Computed values

hexagonal Gd$_2$O$_3$ (0001), t$_{film}$ = 17.5 Å; DFT (PBEsol); CBM depth below vacuum: 2.85 eV [experiment: Gd2O3 (Ia-3): electron affinity 2.5 eV]
MgSn3O4 (Pmm2), sheet, 2 layers; PBE+D3(BJ) (remark: doubtful); CBM depth below vacuum: 3.64 eV